Calculated properties

Ni5Cu2Au2 (space group No. 71), (001) biaxial strain, ε = +2%
functional: r2SCAN
density of electronic states g(E) within roughly 0.2 eV on either side of the Fermi level: 0.928 states/eV per atom
spin polarization near EF: -65.42 %
largest atomic spin magnetic moment: 0.621 μ_B

TiSe2 (space group R3m), at 0.5 GPa
functional: r²SCAN+D3(BJ)
density of electronic states g(E) within roughly 0.2 eV on either side of the Fermi level: 0.533 states/eV per atom
average Fermi velocity: 1.445 10⁵ m/s

FeGe2 (space group I4/mcm), +1.5% shear strain between [110] and [001]
functional: BEEF-vdW
density of electronic states g(E) within roughly 0.2 eV on either side of the Fermi level: 0.461 states/eV per atom
spin polarization near EF: -17.14 %
largest atomic spin magnetic moment: 1.282 μ_B
experiment: unstrained FeGe2 (I4/mcm): ordered moment 1 μB (for Fe, 4.2 K, approximate)

molybdenum monoboride (space group No. 141), -3% [001] uniaxial strain
functional: r2SCAN
density of electronic states g(E) within roughly 0.2 eV on either side of the Fermi level: 0.312 states/eV per atom
ΔE vs. the undeformed cell: 14.95 meV atom⁻¹
uniaxial stress (tension positive): -15.66 GPa

ZrCrGe (space group I4/mmm)
functional: BEEF-vdW
remark: not the ground state; doubtful
density of electronic states g(E) within roughly 0.2 eV on either side of the Fermi level: 0.655 states/eV per atom

ordered Mo0.5W2.5Ta (space group No. 6)
functional: HSE03
density of electronic states g(E) within roughly 0.2 eV on either side of the Fermi level: 0.276 states/eV per atom

Pt2In3 (space group No. 164), -4.5% [0001] uniaxial strain
functional: HSE06
density of electronic states g(E) within roughly 0.2 eV on either side of the Fermi level: 0.184 states/eV per atom

CoTaMo4 (space group No. 65)
functional: AM05
density of electronic states g(E) within roughly 0.2 eV on either side of the Fermi level: 1.054 states/eV per atom
spin polarization near EF: 3.83 %
largest atomic spin magnetic moment: 1.354 μ_B

Zr5S4 (space group No. 87), biaxially strained by +1.5% in the (001) plane, cell otherwise fixed
functional: r2SCAN
density of electronic states g(E) within roughly 0.2 eV on either side of the Fermi level: 0.727 states/eV per atom
ΔE vs. the undeformed cell: 5.594 meV atom⁻¹
average in-plane normal stress (+ tensile, − compressive): 2.869 GPa

VBPO (space group No. 129)
functional: r2SCAN
density of electronic states g(E) within roughly 0.2 eV on either side of the Fermi level: 0.292 states/eV per atom
spin polarization near EF: 78.93 %
largest atomic spin magnetic moment: 2.279 μ_B

CrCo4 (space group No. 87)
functional: LDA
density of electronic states g(E) within roughly 0.2 eV on either side of the Fermi level: 1.605 states/eV per atom
spin polarization near EF: 4.90 %
largest atomic spin magnetic moment: 0.666 μ_B

LaScP2 (space group R-3m)
functional: r2SCAN
density of electronic states g(E) within roughly 0.2 eV on either side of the Fermi level: 0.088 states/eV per atom

TiMn4Al (space group No. 216), (111) biaxial strain, ε = -4.5%
functional: r2SCAN
density of electronic states g(E) within roughly 0.2 eV on either side of the Fermi level: 1.031 states/eV per atom
ΔE vs. the undeformed cell: 60.87 meV atom⁻¹
average in-plane normal stress (+ tensile, − compressive): -18.95 GPa

KPrS2 (space group No. 166)
functional: PBEsol+SOC
remark: doubtful: the cells may be in different spin or electronic states, so their differences needn't come from the stated change
density of electronic states g(E) within roughly 0.2 eV on either side of the Fermi level: 1.795 states/eV per atom

Cd2LaInSi (space group No. 107)
functional: M06-SX
density of electronic states g(E) within roughly 0.2 eV on either side of the Fermi level: 0.379 states/eV per atom

CoIn8 (space group No. 189)
functional: LDA
density of electronic states g(E) within roughly 0.2 eV on either side of the Fermi level: 0.486 states/eV per atom

Pd5Ag (space group P4/mmm)
functional: r2SCAN
density of electronic states g(E) within roughly 0.2 eV on either side of the Fermi level: 1.611 states/eV per atom

Ti2AlC MAX phase (space group P63/mmc), +1% uniaxial strain along [0001]
functional: WC
density of electronic states g(E) within roughly 0.2 eV on either side of the Fermi level: 0.353 states/eV per atom

URhGa5 (space group No. 123), +1.6% [100] uniaxial strain
functional: r²SCAN+SOC
density of electronic states g(E) within roughly 0.2 eV on either side of the Fermi level: 0.660 states/eV per atom

ordered ScTe0.5S0.5 (space group No. 160), (10-10) biaxial strain, ε = +1%
functional: r2SCAN
remark: doubtful: the k-mesh, or the interpolation on it, may be too coarse
density of electronic states g(E) within roughly 0.2 eV on either side of the Fermi level: 0.225 states/eV per atom
average Fermi velocity: 2.743 10⁵ m/s

molybdenum diarsenide (space group No. 36), under 12 GPa pressure
functional: r2SCAN
density of electronic states g(E) within roughly 0.2 eV on either side of the Fermi level: 0.155 states/eV per atom

VAl2 (space group No. 139)
functional: r2SCAN
remark: not the ground state
density of electronic states g(E) within roughly 0.2 eV on either side of the Fermi level: 0.682 states/eV per atom
average Fermi velocity: 3.343 10⁵ m/s
spin polarization near EF: 25.34 %
G_VRH: 51.78 GPa
modulus of elasticity (Hill average): 136.4 GPa
elastic constant C11: 153.8 GPa

YFeGa (space group P4/nmm)
functional: HSE06
remark: doubtful: a missing or small moment may come from starting with too little spin, or none
density of electronic states g(E) within roughly 0.2 eV on either side of the Fermi level: 0.320 states/eV per atom

Ti4WMn5 (space group No. 123)
functional: PBEsol
density of electronic states g(E) within roughly 0.2 eV on either side of the Fermi level: 0.914 states/eV per atom
spin polarization near EF: -22.85 %
largest atomic spin magnetic moment: 0.794 μ_B